Calculated properties

monoclinic hafnium oxide (space group #14), zirconium replacing hafnium (ZrHf), spin magnetic moments of 0 and 1 μB in charge states 0 and -1, respectively; DD-r2SCAN (remark: the host also self-traps holes; such values missed their lab check); vertical emission energy for recombination of a valence band hole with the defect in charge state -1: 5.13 eV